DFT results

bulk AlF3 (R-3c), etch reaction AlF3(s) + 2 PMe3(g) → AlF3(PMe3)2(g) by HSE06-D3(BJ)//r²SCAN+rVV10 (remark: only r2SCAN+rVV10 has a lab check's verdict) => overall reaction energy per atom removed 0.84 eV